{"formula": "AlN", "case": "Be_Al-C_N complex, charge 0, atom: Al with 3 N at 1.87 to 1.92 Å and 1 C at 1.93 Å, 1.9 Å from the defect", "xc": "PBEsol ΔSCF on r²SCAN geometries", "remark": "such values missed their lab check, which had only other elements", "Al 2p XPS chemical shift relative to the defect-free host [eV]": -0.50}
{"formula": "zinc-blende AlAs", "sg": "F-43m", "case": "O on As's site next to O on As's site, charge +2, atom: Al with 2 O at 1.89 Å and 2 As at 2.58 Å, 1.9 Å from the defect", "xc": "HSE06 ΔSCF on r²SCAN geometries", "remark": "such values missed their lab check, which had only other elements; one k-point can split like atoms by about 0.3 eV", "Al 2p XPS chemical shift relative to the defect-free host [eV]": 2.25}
{"formula": "alpha-Al2O3", "case": "F_O-La_Al complex, charge +1, atom: Al with 5 O at 1.80 to 1.95 Å and 1 F at 2.00 Å, 2.0 Å from the defect", "xc": "HSE06 ΔSCF on r²SCAN geometries", "remark": "such values missed their lab check, which had only other elements", "Al 2p XPS chemical shift relative to the defect-free host [eV]": 0.74}